Computed values

ordered Ba$_{0.375}$Sr$_{0.625}$Si$_2$ (Pm, #6) by r2SCAN+D3(BJ) (remark: doubtful: it includes the strain energy of another functional's geometry) -> formation enthalpy -0.39 eV atom⁻¹
ordered RhCd$_{0.5}$Hg$_{1.5}$ (Cmmm, #65), [010] axis strained uniaxially by -3% by r2SCAN meta-GGA -> a-axis length 4.268 Å, length of lattice vector b 12.49 Å, lattice parameter c 4.018 Å, volumetric mass density 14.26 g/cm^3, mean distance to the closest neighbouring atom 2.831 Å, shortest center-to-vertex distance in the Cd coordination polyhedron 2.899 Å